{"compound": "Ga-doped Si (1×10¹⁶ cm⁻³) under a strain of +0.3%", "method": "VASP (PBEsol)", "remark": "the next with an even envelope", "energy separation to the next level [meV]": 20.0}
{"compound": "1×10¹³ cm⁻³ Mg-doped GaP with +0.5% lattice strain", "method": "VASP (r2SCAN)", "remark": "the next with an even envelope", "energy separation to the next level [meV]": 28.9}
{"compound": "silicon strained by −0.55% and containing 3×10¹⁴ boron atoms per cm³", "method": "VASP (PBEsol)", "remark": "the next with an even envelope", "energy separation to the next level [meV]": 15.3}
{"compound": "GaAs with 1.8×10¹⁴ cm⁻³ Ge at +0.3% strain", "method": "VASP (r2SCAN)", "remark": "the next with an even envelope", "energy separation to the next level [meV]": 12.3}
{"compound": "GaP:Zn ([Zn] = 1×10¹⁷ cm⁻³, ε = +0.19%)", "method": "effective-mass theory with HSE06 parameters and dopant level", "remark": "the next with an even envelope", "energy separation to the next level [meV]": 10.4}
{"compound": "InP doped with zinc to a concentration of 1×10¹⁵ cm⁻³ at a strain of +0.6%", "method": "effective-mass theory with HSE06 parameters and dopant level", "remark": "the next with an even envelope", "energy separation to the next level [meV]": 27.5}